potassium tin sulfide (K₄SnS₄) in P4̄3m, -0.75% biaxial strain in the (001) plane by DFT-PBE -> total energy per atom referenced to zero strain 0.438 meV per atom, average in-plane stress (tensile positive) -0.255 GPa
ordered AlP₀.₆As₀.₄ in R3m, +3% biaxial strain in the (0001) plane by PET-MAD-S 1.6 (machine-learned potential) -> total energy per atom referenced to zero strain 19.58 meV per atom, average in-plane stress (tensile positive) 4.649 GPa
3C-silicon carbide in F4̄3m, -1.5% uniaxial strain along [001], other dimensions held by PET-OMAD-S (machine-learned potential) -> total energy per atom referenced to zero strain 2.696 meV per atom, tension-positive uniaxial stress -5.590 GPa
PbTiO3 in P4mm, +3.6% biaxial strain in the (001) plane by vdW-DF-C09 -> total energy per atom referenced to zero strain 27.86 meV per atom, average in-plane stress (tensile positive) 9.723 GPa
hafnium tungsten nitride (HfWN₂) in P3̄m1, -0.5% biaxial strain in the (10-10) plane by SevenNet-l3i5 (machine-learned potential) -> total energy per atom referenced to zero strain 0.881 meV per atom, average in-plane stress (tensile positive) -2.433 GPa
iron oxide (Fe₃O₅) in Amm2, +1.5% shear strain between [010] and [100] by MACE-MPA-0 (machine-learned potential) (remark: doubtful) -> total energy per atom referenced to zero strain 0.665 meV per atom, shear stress τ 1.177 GPa
ordered RuGe₀.₂₅Si₀.₇₅ in R3, +2.4% biaxial strain in the (11-20) plane by PET-MAD-S 1.6+D3(BJ) (machine-learned potential) -> total energy per atom referenced to zero strain 13.85 meV per atom, average in-plane stress (tensile positive) 6.853 GPa
hafnium titanium molybdenum nitride (Hf₃Ti₂MoN₆) in Pm, -2.4% biaxial strain in the (010) plane by MACE-MPA-0 (machine-learned potential) -> total energy per atom referenced to zero strain 16.79 meV per atom, average in-plane stress (tensile positive) -10.87 GPa
hafnium tin sulfide (Hf₃SnS₈) in P3̄m1, +2% biaxial strain in the (0001) plane by SevenNet-l3i5+D3(BJ) (machine-learned potential) -> total energy per atom referenced to zero strain 8.429 meV per atom, average in-plane stress (tensile positive) 3.010 GPa
tantalum molybdenum nitride (TaMoN) in P4/nmm, +1.6% uniaxial strain along [100] by PET-MAD-S 1.6 (machine-learned potential) -> total energy per atom referenced to zero strain 3.105 meV per atom, tension-positive uniaxial stress 5.047 GPa
InAl3O6 in Cm, -2.25% biaxial strain in the (100) plane by PET-OMat-S (machine-learned potential) -> total energy per atom referenced to zero strain 9.737 meV per atom, average in-plane stress (tensile positive) -6.564 GPa
lanthanum lutetium tantalum oxide (LaLuTa₂O₈) in C2, -1.2% biaxial strain in the (100) plane by DFT-PBEsol -> total energy per atom referenced to zero strain 3.487 meV per atom, average in-plane stress (tensile positive) -3.547 GPa
intermetallic Na₄CdTl₃ in P4̄m2, -2% biaxial strain in the (100) plane by PET-OMAD-S (machine-learned potential) -> total energy per atom referenced to zero strain 3.320 meV per atom, average in-plane stress (tensile positive) -1.121 GPa
lanthanum gold tin arsenide (La₂Au₂SnAs) in P6̄m2, -3% biaxial strain in the (0001) plane, other dimensions held by CHGNet 0.3.0 (machine-learned potential) -> total energy per atom referenced to zero strain 31.55 meV per atom, average in-plane stress (tensile positive) -7.140 GPa
tin germanide (Sn₅Ge₇) in C2, +3% biaxial strain in the (010) plane, other dimensions held by DFT-PBEsol -> total energy per atom referenced to zero strain 12.10 meV per atom, average in-plane stress (tensile positive) 2.670 GPa
ScBSe₃ in I4̄m2, +3% biaxial strain in the (001) plane by DFT-PBE -> total energy per atom referenced to zero strain 20.96 meV per atom, average in-plane stress (tensile positive) 5.281 GPa
β-silicon nitride, +0.75% biaxial strain in the (0001) plane by GFN1-xTB (tight binding) -> total energy per atom referenced to zero strain 1.635 meV per atom, average in-plane stress (tensile positive) 3.050 GPa
CaPtCdSn in Amm2, +3% biaxial strain in the (010) plane, other dimensions held by MACE-MPA-0 (machine-learned potential) -> total energy per atom referenced to zero strain 14.78 meV per atom, average in-plane stress (tensile positive) 3.202 GPa
ordered Mg₀.₂₅Zn₀.₇₅O in Pmm2, -1.5% biaxial strain in the (001) plane by DFT-PBE -> total energy per atom referenced to zero strain 1.923 meV per atom, average in-plane stress (tensile positive) -1.607 GPa
titanium tungsten oxide (TiWO₅) in Pmn2₁, +0.75% biaxial strain in the (100) plane by PET-OMat-S (machine-learned potential) -> total energy per atom referenced to zero strain 1.368 meV per atom, average in-plane stress (tensile positive) 2.023 GPa
lonsdaleite germanium, +1.6% uniaxial strain along [11-20] by DFT-r2SCAN -> total energy per atom referenced to zero strain 2.349 meV per atom, tension-positive uniaxial stress 2.075 GPa
cadmium metastannate in C2/m, -1% biaxial strain in the (001) plane by PET-OMAD-S (machine-learned potential) -> total energy per atom referenced to zero strain 1.230 meV per atom, average in-plane stress (tensile positive) -1.482 GPa
ordered W₀.₅Mo₀.₅O₃ in Amm2, +2% biaxial strain in the (001) plane by CHGNet 0.3.0 (machine-learned potential) -> total energy per atom referenced to zero strain 9.065 meV per atom, average in-plane stress (tensile positive) 5.175 GPa
HfZr2TiO8 in P2, +0.75% shear strain between [010] and [001] by PBEsol+U -> total energy per atom referenced to zero strain 0.106 meV per atom, shear stress τ 0.336 GPa
Mg₂AsI in R3m, -3% biaxial strain in the (0001) plane by DFT-PBEsol -> total energy per atom referenced to zero strain 15.64 meV per atom, average in-plane stress (tensile positive) -2.783 GPa
ordered ZrSe₀.₅Te₁.₅ in P3m1, +1% biaxial strain in the (0001) plane, other dimensions held by rev-vdW-DF2 -> total energy per atom referenced to zero strain 2.100 meV per atom, average in-plane stress (tensile positive) 1.157 GPa
ordered CsBa₁.₅Sr₁.₅ in R3m, +2% uniaxial strain along [0001] by PET-OMat-S (machine-learned potential) -> total energy per atom referenced to zero strain 1.343 meV per atom, tension-positive uniaxial stress 0.311 GPa
barium lead titanium oxide (BaPbTi₂O₆) in I4mm, +2% biaxial strain in the (110) plane by SevenNet-0 (machine-learned potential) -> total energy per atom referenced to zero strain 3.227 meV per atom, average in-plane stress (tensile positive) 1.724 GPa
ordered Sn₀.₂₅Si₀.₇₅ in P3m1, -0.8% biaxial strain in the (0001) plane by PW91 -> total energy per atom referenced to zero strain 1.429 meV per atom, average in-plane stress (tensile positive) -1.249 GPa
palladium nickel silicide (Pd₃Ni₅Si₈) in Cm, +1.5% uniaxial strain along [001] by PET-OMat-S (machine-learned potential) -> total energy per atom referenced to zero strain 1.209 meV per atom, tension-positive uniaxial stress 1.971 GPa
Na₂H₂OS in Pm, -0.8% uniaxial strain along [001] by DFT (LDA) -> total energy per atom referenced to zero strain 0.062 meV per atom, tension-positive uniaxial stress -0.156 GPa
In2Al5As5Sb2 in R3m, +2% biaxial strain in the (0001) plane by PET-OMat-S (machine-learned potential) -> total energy per atom referenced to zero strain 7.687 meV per atom, average in-plane stress (tensile positive) 2.203 GPa